Computed values

DFT (r2SCAN) run on Ac3AlVS7 (space group P63) finished: largest sphere-integrated spin magnetic moment = 2.30 μ_B, average spin splitting within 1 eV below the valence band maximum = 0.004 eV, avg. spin splitting (CBM to CBM + 1 eV) = 0.020 eV, E(best non-AM order) − E(best AM order) = 0.0 meV per magnetic atom
DFT (r2SCAN) run on V2Ru5Ir (space group #38) finished: iridium site moment = -0.09 μ_B
DFT (r2SCAN) run on BaCuF4 (space group #140) finished: electron effective mass for density of states calculations = 21 m0, effective DOS N_c (T = 300 K) = 2.3e+21 per cm³, splitting between the lowest CB and the next like-spin CB = 0.00 eV, hole effective mass = 21 m0, density of states effective mass of holes = 17 m0, effective density of states in the valence band at 300 K = 1.8e+21 per cm³
DFT (r2SCAN) run on HfNiCuAl (space group #164) finished: stiffness matrix element C11 = 277 GPa, stiffness matrix element C12 = 103 GPa, stiffness matrix element C13 = 93.7 GPa, stiffness matrix element C33 = 267 GPa, stiffness matrix element C44 = 80.3 GPa, stiffness matrix element C14 = -13.2 GPa
DFT (r2SCAN) run on La2PdO4 (space group #130) finished: O 2p orbital occupancy per atom = 4.8, occupied O 2p band center relative to the valence band maximum = -2.73 eV
DFT (r2SCAN) run on LaAu8Ga4 (space group I4/mmm) finished: ε_1 at 633 nm = -18, imaginary permittivity ε″ at 633 nm = 18
DFT (r2SCAN) run on TbFe2Ge2 (space group I4/mmm) finished: magnetic moment at the iron sites with 4f moments omitted = 2.77 μ_B, magnetic moment at the germanium sites with 4f moments omitted = -0.05 μ_B
DFT (r2SCAN) run on YScZr (space group #12) finished: E_form = 0.1 eV/atom